Simulation summary

r2SCAN ΔSCF on r2SCAN+rVV10 geometries run on clean (100) surface of silicon with p(2×2) ordering of buckled dimers, surface Si atom (bonded to 3 Si, and to W of the adsorbate; 0.2 Å below the adsorbate-free surface's top heavy atom; one of 2 alike) beside reacted WCl5 (split into Cl3W (on Si) and 2 × Cl (on Si)), adsorbate coverage of 0.85 per nm² (remark: its lab check passed, but had no case like this; other products may be lower) finished: Si 2p3/2 binding energy (referenced to the vacuum level of the adsorbate-free surface, calibrated to one measured line) = 104.24 eV, Si 2p3/2 BE shift from the substrate signal = -0.01 eV, initial-state component of the Si 2p3/2 binding energy shift with respect to the substrate line = 0.15 eV, relaxation contribution to the Si 2p3/2 chemical shift with respect to the substrate peak = -0.16 eV